First-principles data

In2PaVO8 (Cmmm) / r2SCAN shifted to the HSE06 gap / threshold energy for direct absorption of 1 per micrometer 3.19 eV / calculated absorption edge offset above E_g 0.37 eV / threshold energy for direct absorption of 10 per micrometer 3.32 eV / direct absorption coefficient at 589 nm 0.00 per μm / ideal solar cell efficiency for a 0.5 μm thick absorber with direct absorption only 3.3 %
Fr2NaAsO4 (P21/m) / r2SCAN shifted to the HSE06 gap / threshold energy for direct absorption of 1 per micrometer 5.74 eV / calculated absorption edge offset above E_g 0.65 eV / threshold energy for direct absorption of 10 per micrometer 6.45 eV / direct absorption coefficient at 589 nm 0.00 per μm / ideal solar cell efficiency for a 0.5 μm thick absorber with direct absorption only 0.0 %
LiSrAuS2 (P2/c) / r2SCAN shifted to the HSE06 gap / threshold energy for direct absorption of 1 per micrometer 3.56 eV / calculated absorption edge offset above E_g 0.56 eV / threshold energy for direct absorption of 10 per micrometer 3.75 eV / direct absorption coefficient at 589 nm 0.00 per μm / ideal solar cell efficiency for a 0.5 μm thick absorber with direct absorption only 1.1 %
CH4O7P2Pu (P-1) / r2SCAN+rVV10 shifted to the HSE06 gap / threshold energy for direct absorption of 1 per micrometer 3.32 eV / calculated absorption edge offset above E_g 0.04 eV / threshold energy for direct absorption of 10 per micrometer 4.58 eV / direct absorption coefficient at 589 nm 0.00 per μm / ideal solar cell efficiency for a 0.5 μm thick absorber with direct absorption only 2.0 %
CsBi(CO3)2 (C2/c) / r2SCAN shifted to the HSE06 gap with spin–orbit coupling / threshold energy for direct absorption of 1 per micrometer 4.93 eV / calculated absorption edge offset above E_g 0.04 eV / threshold energy for direct absorption of 10 per micrometer 5.02 eV / direct absorption coefficient at 589 nm 0.00 per μm / ideal solar cell efficiency for a 0.5 μm thick absorber with direct absorption only 0.0 %
K3GaO3 (C2/m) / r2SCAN shifted to the HSE06 gap / threshold energy for direct absorption of 1 per micrometer 4.54 eV / calculated absorption edge offset above E_g 0.21 eV / threshold energy for direct absorption of 10 per micrometer 5.14 eV / direct absorption coefficient at 589 nm 0.00 per μm / ideal solar cell efficiency for a 0.5 μm thick absorber with direct absorption only 0.0 %
Mg2(Se2O5)(SeO3) (P-1) / r2SCAN shifted to the HSE06 gap / threshold energy for direct absorption of 1 per micrometer 5.24 eV / calculated absorption edge offset above E_g 0.01 eV / threshold energy for direct absorption of 10 per micrometer 5.63 eV / direct absorption coefficient at 589 nm 0.00 per μm / ideal solar cell efficiency for a 0.5 μm thick absorber with direct absorption only 0.0 %
SrCaIn2Br6 (R3) / r2SCAN+rVV10 shifted to the HSE06 gap / threshold energy for direct absorption of 1 per micrometer 4.32 eV / calculated absorption edge offset above E_g 0.12 eV / threshold energy for direct absorption of 10 per micrometer 4.37 eV / direct absorption coefficient at 589 nm 0.00 per μm / ideal solar cell efficiency for a 0.5 μm thick absorber with direct absorption only 0.0 %
Sr2LaTaO6 (C2/m) / r2SCAN shifted to the HSE06 gap / threshold energy for direct absorption of 1 per micrometer 5.59 eV / calculated absorption edge offset above E_g 0.45 eV / threshold energy for direct absorption of 10 per micrometer 5.92 eV / direct absorption coefficient at 589 nm 0.00 per μm / ideal solar cell efficiency for a 0.5 μm thick absorber with direct absorption only 0.0 %
NaScCrCl6 (C2/c) / r2SCAN+U+rVV10 shifted to the HSE06 gap / threshold energy for direct absorption of 1 per micrometer 3.22 eV / calculated absorption edge offset above E_g 0.06 eV / threshold energy for direct absorption of 10 per micrometer 6.10 eV / direct absorption coefficient at 589 nm 0.00 per μm / ideal solar cell efficiency for a 0.5 μm thick absorber with direct absorption only 0.8 %
C14H18MgO6 (P21/c) / r2SCAN+rVV10 shifted to the HSE06 gap / threshold energy for direct absorption of 1 per micrometer 4.33 eV / calculated absorption edge offset above E_g 0.01 eV / threshold energy for direct absorption of 10 per micrometer 4.36 eV / direct absorption coefficient at 589 nm 0.00 per μm / ideal solar cell efficiency for a 0.5 μm thick absorber with direct absorption only 0.0 %
NiTa2O6 (P42/mnm) / r2SCAN+U shifted to the HSE06 gap / threshold energy for direct absorption of 1 per micrometer 4.66 eV / calculated absorption edge offset above E_g 0.24 eV / threshold energy for direct absorption of 10 per micrometer 4.90 eV / direct absorption coefficient at 589 nm 0.00 per μm / ideal solar cell efficiency for a 0.5 μm thick absorber with direct absorption only 0.0 %
C15H16N2O5S (P-1) / r2SCAN+rVV10 shifted to the HSE06 gap / threshold energy for direct absorption of 1 per micrometer 4.34 eV / calculated absorption edge offset above E_g 0.01 eV / threshold energy for direct absorption of 10 per micrometer 4.41 eV / direct absorption coefficient at 589 nm 0.00 per μm / ideal solar cell efficiency for a 0.5 μm thick absorber with direct absorption only 0.0 %
CsSc(CO3)2 (C2/c) / r2SCAN shifted to the HSE06 gap / threshold energy for direct absorption of 1 per micrometer 6.00 eV / calculated absorption edge offset above E_g 0.53 eV / threshold energy for direct absorption of 10 per micrometer 6.61 eV / direct absorption coefficient at 589 nm 0.00 per μm / ideal solar cell efficiency for a 0.5 μm thick absorber with direct absorption only 0.0 %
SrCa2Ti2O7 (P42/mnm) / r2SCAN shifted to the HSE06 gap / threshold energy for direct absorption of 1 per micrometer 3.87 eV / calculated absorption edge offset above E_g 0.30 eV / threshold energy for direct absorption of 10 per micrometer 4.53 eV / direct absorption coefficient at 589 nm 0.00 per μm / ideal solar cell efficiency for a 0.5 μm thick absorber with direct absorption only 0.2 %
Mg14FeVO16 (Pmmm) / r2SCAN+U shifted to the HSE06 gap / threshold energy for direct absorption of 1 per micrometer 3.27 eV / calculated absorption edge offset above E_g 0.06 eV / threshold energy for direct absorption of 10 per micrometer 3.30 eV / direct absorption coefficient at 589 nm 0.00 per μm / ideal solar cell efficiency for a 0.5 μm thick absorber with direct absorption only 1.2 %
CsRbAu2Se2 (Amm2) / r2SCAN+rVV10 shifted to the HSE06 gap / threshold energy for direct absorption of 1 per micrometer 3.13 eV / calculated absorption edge offset above E_g 0.56 eV / threshold energy for direct absorption of 10 per micrometer 3.62 eV / direct absorption coefficient at 589 nm 0.00 per μm / ideal solar cell efficiency for a 0.5 μm thick absorber with direct absorption only 3.1 %
Bi6MgO7(PO4)2 (C2) / r2SCAN shifted to the HSE06 gap with spin–orbit coupling / threshold energy for direct absorption of 1 per micrometer 4.00 eV / calculated absorption edge offset above E_g 0.19 eV / threshold energy for direct absorption of 10 per micrometer 4.52 eV / direct absorption coefficient at 589 nm 0.00 per μm / ideal solar cell efficiency for a 0.5 μm thick absorber with direct absorption only 0.1 %
CsCuAlF6 (Imma) / r2SCAN shifted to the HSE06 gap / threshold energy for direct absorption of 1 per micrometer 5.41 eV / calculated absorption edge offset above E_g 0.75 eV / threshold energy for direct absorption of 10 per micrometer 6.28 eV / direct absorption coefficient at 589 nm 0.00 per μm / ideal solar cell efficiency for a 0.5 μm thick absorber with direct absorption only 0.0 %
RaBi2F12 (P1) / r2SCAN shifted to the HSE06 gap / threshold energy for direct absorption of 1 per micrometer 4.87 eV / calculated absorption edge offset above E_g 0.20 eV / threshold energy for direct absorption of 10 per micrometer 5.29 eV / direct absorption coefficient at 589 nm 0.00 per μm / ideal solar cell efficiency for a 0.5 μm thick absorber with direct absorption only 0.0 %
HfSnO4 (I-4m2) / r2SCAN shifted to the HSE06 gap / threshold energy for direct absorption of 1 per micrometer 5.43 eV / calculated absorption edge offset above E_g 0.56 eV / threshold energy for direct absorption of 10 per micrometer 5.97 eV / direct absorption coefficient at 589 nm 0.00 per μm / ideal solar cell efficiency for a 0.5 μm thick absorber with direct absorption only 0.0 %
NaZnHSe (R-3m) / r2SCAN shifted to the HSE06 gap / threshold energy for direct absorption of 1 per micrometer 3.53 eV / calculated absorption edge offset above E_g 0.25 eV / threshold energy for direct absorption of 10 per micrometer 4.15 eV / direct absorption coefficient at 589 nm 0.00 per μm / ideal solar cell efficiency for a 0.5 μm thick absorber with direct absorption only 1.5 %
α-MgH2 (P42/mnm) / r2SCAN shifted to the HSE06 gap / threshold energy for direct absorption of 1 per micrometer 5.78 eV / calculated absorption edge offset above E_g 0.94 eV / threshold energy for direct absorption of 10 per micrometer 5.96 eV / direct absorption coefficient at 589 nm 0.00 per μm / ideal solar cell efficiency for a 0.5 μm thick absorber with direct absorption only 0.0 %
β-Sr2SiO4 / r2SCAN shifted to the HSE06 gap / threshold energy for direct absorption of 1 per micrometer 6.96 eV / calculated absorption edge offset above E_g 0.62 eV / threshold energy for direct absorption of 10 per micrometer 7.58 eV / direct absorption coefficient at 589 nm 0.00 per μm / ideal solar cell efficiency for a 0.5 μm thick absorber with direct absorption only 0.0 %